Calculated properties

Within RPBE, tetragonal Mn2CdSi(110) surface in No. 123 (film thickness 7.7 Å) is found to have a total magnetic moment per atom of 1.3 μB/atom. Within DFT-LDA, LuFe2B2C in Fmmm is found to have a total magnetic moment per atom of 0.5 μB/atom.